Calculations on SiGe (space group P63/mmc) (at 4 GPa) with PET-OMat-S (machine-learned potential) yield a H − H_ZB of 276.8 meV atom⁻¹. Calculations on ordered Sn0.5Ge0.5 (space group #186) (at a pressure of 6 GPa) with GFN1-xTB (tight binding) yield a H − H_ZB of 19.38 meV atom⁻¹. Calculations on silicon carbide (space group #194) (at a pressure of 10 GPa) with non-SCC DFTB (tight binding) yield a H − H_ZB of 1191 meV atom⁻¹.